{"compound": "CuSn4", "space_group": "Ccce, #68", "system": "-3% axial strain in the [010] direction", "method": "PBE+SOC", "remark": "doubtful", "N(E) within ~0.2 eV of E_F [states/eV per atom]": 0.467}
{"compound": "InSe", "system": "nanosheet, uniaxial strain ε_yy = -1.6%, y in-plane and ⊥ shortest lattice vector", "method": "PBE", "VBM depth below vacuum [eV]": 6.0}
{"compound": "Li6Hf2O7", "space_group": "C2/c, #15", "system": "+2.4% axial strain in the [100] direction", "method": "HSE06@PBE", "calculated direct gap E_g,dir [eV]": 5.860}
{"compound": "HfTaGa4", "space_group": "Pmmm, #47", "method": "LDA", "remark": "doubtful: it includes the strain energy of another functional's geometry", "formation energy from the elements [eV/atom]": -0.2}
{"compound": "ScCo3P2", "space_group": "P6/mmm", "method": "PET-OMat-S (machine-learned potential)", "remark": "without LO-TO splitting", "maximum zone-center phonon frequency (no LO-TO splitting) [cm-1]": 416}
{"compound": "In5ScN6", "space_group": "P31m, #157", "method": "SCAN", "average volume per atom [Å3/atom]": 15}
{"compound": "HgCd2S2Se", "space_group": "P3m1", "method": "Stillinger-Weber (force field)", "modulus of rigidity (Hill average) [GPa]": 31.94, "VRH Young's modulus [GPa]": 81.53, "single-crystal elastic constant C11 [GPa]": 106.5, "single-crystal elastic constant C12 [GPa]": 39.37, "single-crystal elastic constant C13 [GPa]": 36.14, "single-crystal elastic constant C33 [GPa]": 109.9}
{"compound": "Al3P2As", "space_group": "P3m1, #156", "method": "PBEsol", "directionally averaged hole effective mass (harmonic mean) [m₀]": 0.307, "modulus of rigidity (Hill average) [GPa]": 43.60, "VRH Young's modulus [GPa]": 111.0, "single-crystal elastic constant C11 [GPa]": 148.5, "single-crystal elastic constant C12 [GPa]": 53.04}
{"compound": "Fe3NiB2", "space_group": "Cmcm, #63", "system": "+1% (001) biaxial strain", "method": "LDA", "N(E) within ~0.4 eV of E_F [states/eV per atom]": 0.711, "spin polarization around the Fermi energy [%]": -23.35, "highest spin moment of any atom [μB]": 2.232}
{"compound": "WMoS2Te2", "space_group": "P-6m2, #187", "system": "-1% axial strain in the [0001] direction", "method": "LDA", "average volume per atom [Å3/atom]": 20}
{"compound": "SnMgO2", "space_group": "P4mm, #99", "method": "PBE+D3(BJ)", "D_calc [g/cc]": 4.251, "mean nearest-neighbour (NN) spacing [Å]": 2.055, "unit cell dimension a [Å]": 3.865, "length of lattice vector c [Å]": 4.577, "mean distance d_avg of the 4 nearest atoms from the Mg site [Å]": 2.001}
{"compound": "CuIn", "space_group": "P4/mmm", "system": "started as Cmmm", "method": "WC", "calculated band gap [eV]": 0.0}